| Crystal | Case | Functional | Si-Si distance at the transition state (a bond that the reaction forms) [Å] | Cl-Si distance at the transition state (a bond that the reaction forms) [Å] | Si-Cl distance at the transition state (a bond that the reaction breaks) [Å] | Lower bound on the transition state's imaginary frequency [cm-1] |
|---|---|---|---|---|---|---|
| hydrogen-passivated (2×1) reconstruction of the silicon (001) surface, outside the reaction site | reaction SiHCl3(g) → SiHCl2* + Cl* (dissociative adsorption) at neighbouring atoms of two dimers in one row (bare Si and bare Si), 2.36 nm² cell | r²SCAN+rVV10 | 2.77 | 3.41 | 2.09 | 52 |